Computed values

Q: What does r2SCAN give for Ti3Pd12Ag (space group P4/mmm)?
A: The Ti 3d projected DOS at the Fermi level (states/eV per Ti atom) is 0.41, the Pd 4d projected DOS at the Fermi level (states/eV per Pd atom) is 0.35 and the Ag 4d projected DOS at the Fermi level (states/eV per Ag atom) is 0.11.

Task: estimate the r2SCAN result for La2NiPt3P4 (space group P-4m2).
Answer: L* 72, CIELAB a* (+ red, − green) -2, b* value 2 and C*_ab 3

Q: What does r²SCAN+rVV10 give for C16H12Cl2HgN4O2 (space group P-1)?
A: The mean net atomic charge of Hg from Bader analysis is 0.92 e, the mean net atomic charge of C from Bader analysis is 0.37 e, the mean net atomic charge of O from Bader analysis is -1.24 e, the mean net atomic charge of N from Bader analysis is -1.32 e, the mean net atomic charge of H from Bader analysis is 0.16 e and the mean net atomic charge of Cl from Bader analysis is -0.49 e.

Task: estimate the r2SCAN result for BaScMgSn2 (space group I-4m2).
Answer: ε_2^inter(0.5 eV) 2.8, ε_2^inter(0.75 eV) 9.7, ε_2^inter(1 eV) 22, ε_2^inter(1.25 eV) 18, ε_2^inter(1.5 eV) 15 and ε_2^inter(2 eV) 16

Q: What does r²SCAN+rVV10 give for LiOH·H2O (space group C2/m)?
A: The nearest-neighbour O–H distance is 0.97 angstrom and the nearest-neighbour Li–O distance is 1.95 angstrom.

Task: estimate the r²SCAN+rVV10 result for CH3O4PZn (space group R-3).
Answer: shear modulus μ 28.7 GPa, elastic modulus 69.9 GPa, Poisson ratio (ν) 0.22, ρ 3.13 g/cm^3, inverse volume compressibility 41.4 GPa and universal elastic anisotropy (A_U) 0.27

Task: estimate the r²SCAN+U+rVV10 shifted to the HSE06 gap result for TlBiVCl6 (space group P-31c).
Answer: threshold energy for direct absorption of 1 per micrometer 3.23 eV, calculated absorption onset relative to the band gap 0.14 eV, threshold energy for direct absorption of 10 per micrometer 4.98 eV, α_dir(589 nm) 0.00 per μm and limiting efficiency of a 0.5-micrometre-thick solar cell based on the direct absorption spectrum 2.5 %

Task: estimate the r2SCAN result for SrPt2Sn2 (space group C2/m).
Answer: mean net atomic charge of Sr from Bader analysis 1.47 e, mean net atomic charge of Pt from Bader analysis -1.10 e and mean net atomic charge of Sn from Bader analysis 0.37 e